DFT results

Formula, System, Method, Remark, Result
amorphous gallium-zinc oxide (5:1 Ga:Zn), "Ga atom (with a share of the trapped electrons; neighbours O at 1.91, 1.91 and 2.05 Å; nearest metal Ga at 2.47 Å; 2.55 Å from the defect) at interstitial H (charge -1; as a hydroxyl; nearest metals Ga at 2.3 Å, Zn at 2.4 Å, Ga at 2.6 Å, Ga at 3.1 Å and Zn at 3.2 Å)", r2SCAN meta-GGA, a learned potential made the glass; metals trap two of the electrons, increase in s-electron count within the atomic sphere relative to the same atom without the defect 0.17
"loss of one Br atom from adsorbed MoO₂Br₂ to the Mo(110) surface, leaving MoO₂Br* and Br*, at a C₂H₅ precoverage of 3.6 per nm²", 1.12 nm² surface supercell, harmonic transition-state theory on rev-vdW-DF2, "this method missed its lab check on clean surfaces' barriers; the layer rearranges into a higher form than its reference, and a lower one may exist; the saddle has no imaginary mode on a rigid slab; may be too fast, as any rise to the separated fragments isn't counted", "log10(k1/s⁻¹), forward step, T = 200 °C 8.4; log10(k1/s⁻¹), forward step, T = 300 °C 9.1; log10(k1/s⁻¹), forward step, T = 400 °C 9.7"
one lead atom on an unsupported 1T-phase ZrS₂ monolayer with one sulfur vacancy on the upper side, -, HSE06+rVV10 on r²SCAN+rVV10 geometries, the same calculation in r2SCAN+rVV10 missed its lab check, "binding energy at the most stable site, relative to the free atom (positive = bound) 3.05 eV; energy at the top of the pass-through barrier, relative to the atom far from the sheet 0.52 eV; most favorable site energy, adatom on the perfect sheet as reference -0.81 eV; relative energy of the pass-through transition state (zero: adatom on pristine sheet) 2.76 eV"
amorphous TiSi2O6, "reaction Si-O + NH3 → Si-NH2 + H-O of one molecule with one Si-O bond, at one 1.64 Å bond picked for a low transition state, with the attacked Si bonded to 4 O, and the leaving O to 1 Si and 1 Ti at an angle of 140° to the bond", r²SCAN+rVV10, "barely checked against measurements; a learned potential made the glass; probably about 0.2 eV too low, to judge by coupled cluster on molecules; the search is unsure in glasses with a metal", transition-state energy relative to the gas-phase molecule and pristine glass -0.18 eV